With r2SCAN+SOC, we obtain for SrCaIrAuIn4 [P1] (+2% biaxial strain in the (001) plane) a calculated energy gap of 0.00 eV.
With rVV10, we obtain for C8H6IN [P-1] a hole conductivity effective mass (directional harmonic mean) of 1.599 m₀, a Voigt–Reuss–Hill shear modulus of 4.34 GPa, an isotropic Young's modulus in the Voigt–Reuss–Hill (VRH) scheme of 11.65 GPa and a Poisson's ratio (Voigt–Reuss–Hill average) of 0.341.
Calculations on Sc4GeSe3 [P2/c] with DFT-r2SCAN yield a mean atomic volume of 20.7 A^3/atom.
Calculations on MoF6 [P-31m] (at 0.5 GPa) with HSE06+D3 yield a lattice parameter along the a axis of 4.984 Å, a cell parameter along the c axis of 4.698 Å, a mass per unit volume of 3.449 g/cm3, an average distance from each atom to its closest neighbor of 1.821 Å, a d_min(Mo–first shell) of 1.821 Å and a longest Mo–X distance (X = first-shell neighbor) of 1.821 Å. In the lab, MoF6 (orthorhombic, Pnma) at ambient pressure shows a density of 3.27 g/cm³ (237 K).
Calculations on CFN [Imm2] with HSE06+D3 yield a calculated energy gap of 7.59 eV.
With BEEF-vdW, we obtain for Al3AsSb2 [Cm] (on the lattice of Ga3AsSb2) a DOS within ~0.2 eV of EF of 0.392 states/eV per atom.
With DFT-HSE06, we obtain for NbW3Ni4Ge4 [Pm] (+1.5% biaxial strain in the (001) plane) a DOS within ~0.4 eV of EF of 0.297 states/eV per atom, an E(ε) − E(0) of 6.201 meV atom⁻¹ and a half-trace of the in-plane stress tensor (compression negative) of 4.822 GPa.
Calculations on Cu2HgIn2S5 [Cm] with DFT-PBEsol yield a calculated energy gap of 0.00 eV.